DFT results

orthorhombic Bi7La3 [#65]; PBEsol; mean atomic volume 30.5 A^3/atom
trigonal PtAs [#164], neutral Va_Pt defect, 36-atom supercell; N12; DOS within ~0.4 eV of EF 0.430 states/eV per atom
monoclinic InPt2SrSb [#11], (010) face, 9.0 Å thick layer; TM; work function Φ 3.81 eV
NbAu [Cmme], (100) surface, 5.4 Å film; HSEsol+SOC; work function Φ 4.29 eV
tetragonal SnMnAg2S4 [#82], Al_Sn defect, 1 in every 4 substituted; r²SCAN (remark: doubtful); total magnetic moment per cell 0.000 Bohr magnetons; largest atomic spin magnetic moment 4.219 Bohr magnetons
monoclinic HfCu2Se3 [#11]; LDA; computed E_gap 0.30 eV
orthorhombic AuKRbSb [#38], Si_Sb defect (10-fold site), 1 in every 8 substituted; r²SCAN; total magnetic moment per cell 1 Bohr magnetons; largest atomic spin magnetic moment 0.199 Bohr magnetons
BaV2O6 [P21/c], (010) surface, 7.9 Å film; LDA+U; electron affinity χ 3.81 eV
hexagonal Sn2CoZr6 [#189], neutral Co_Sn defect, 27-atom simulation cell, with respect to the elemental phases; MS-B86bl (remark: doubtful: it includes the strain energy of another functional's geometry); ΔEf 2.02 eV
monoclinic Ga5InTeSe5 [#8]; r2SCAN+rVV10 (remark: doubtful: it includes the strain energy of another functional's geometry); E_f -0.60 eV atom⁻¹
tetragonal SnAl4Au3Y2 [#115], neutral Al_Y defect, 40-atom supercell; r²SCAN; DOS within ~0.4 eV of EF 0.289 states/eV per atom
Ag8Cu [P-3m1], neutral Cu vacancy, 36-atom cell, Ag-rich; r²SCAN; ΔEf 0.96 eV